| Compound | Symmetry | Theory | Remark | Result |
|---|---|---|---|---|
| GaMo₂C | P-6m2 | r²SCAN | metallic, and in good metals electrons carry most of the heat | electronic part of the thermal conductivity at 300 K derived from the electrical resistivity via the W–F law 24 W/(m K); Pugh's ratio B/G 1.89; speed of longitudinal sound waves 6.63 km s⁻¹; speed of sound (transverse waves) 3.69 km s⁻¹; average sound velocity 4.11 km s⁻¹; Debye temperature 520 K; κ_min 1.4 W/(m K) |
| Pd4Cu3Zn | I4/mmm | r²SCAN | - | V_zz(Pd) 1.03 ×10²¹ V/m²; EFG asymmetry (Pd) 0.94; magnitude of the Pd quadrupole coupling constant 16.4 MHz; Pd NQR frequency ν_NQR (highest line) 4.37 MHz; V_zz(Zn) 0.00 ×10²¹ V/m² |
| Al₁₀Ir₂Y | Cmcm | r²SCAN | - | average Bader volume per Y atom 15.6 Å³; average Bader volume per Ir atom 40.0 Å³; average Bader volume per Al atom 11.3 Å³ |
| Pd₃NiGe₂ | Ibam | r²SCAN | - | real dielectric function ε_1(633 nm) -4.4; imaginary permittivity ε″ at 633 nm 20 |
| V₂ZrCaO₇ | C2 | r2SCAN+U | - | average Bader volume per Ca atom 12.0 Å³; average Bader volume per Zr atom 10.6 Å³; average Bader volume per V atom 8.0 Å³; average Bader volume per O atom 16.1 Å³ |
| Sn₂Mg₂NaK₃ | Pm | r²SCAN | - | VB1–VB2 splitting 0.28 eV |
| Ga₂IrRu | P4/mmm | r²SCAN | - | density of states at the Fermi level with spin-orbit coupling 0.34 per eV per atom |
| Pd6GeSb | P4/mmm | r²SCAN | - | N(E_F) 0.39 per eV per atom |
| CrW₂V₂ | C2/m | r²SCAN | - | ⟨ε_2^inter⟩ (800–2500 nm) 49 |
| NiMgSi | P4/nmm | r²SCAN | - | wavelength of the dip in R(λ) 480 nm; reflectance at the dip 33 % |
| Ni4Pd2Pt3 | C2/m | r²SCAN | - | density of states at the Fermi level with spin-orbit coupling 1.15 per eV per atom |
| CaReO4Cl | C2/m | r2SCAN shifted to the HSE06 gap | - | zero-frequency electronic refractive index 1.77; high-frequency dielectric constant 3.12; refractive index at 589 nm 1.81; Δn (long-wavelength limit) 0.007; refractive-index anisotropy at 589 nm 0.008; Abbe number 27 |
| Ru₃NiP₈ | P2/m | r²SCAN | - | real dielectric function ε_1(633 nm) 19; imaginary permittivity ε″ at 633 nm 10 |
| PtCo₇ | Fm-3m | r²SCAN | - | C11 283 GPa; C12 172 GPa; C44 148 GPa |
| Rh₃Fe₂Cr | Cmmm | r²SCAN | - | spontaneous magnetization 1.29 T; spin polarization of the density of states at the Fermi level -15 % |
| Sn₇Ag₂Ba₃ | Cmmm | r²SCAN | - | volume 30 A^3/atom |